DFT results

- Na3SeO4F (space group I4/mcm): SevenNet-l3i5 (machine-learned potential) enthalpy of formation -1.60 eV/atom
- tetragonal Al5Ni2Pt (space group I4/mmm): RPA@r²SCAN enthalpy of formation -0.55 eV/atom
- cubic BIr3La (space group Pm-3m): DFT (PBEsol) enthalpy of formation -0.46 eV/atom
- HfZrB2 (space group P4/mmm): DFT (PBEsol) enthalpy of formation -0.42 eV/atom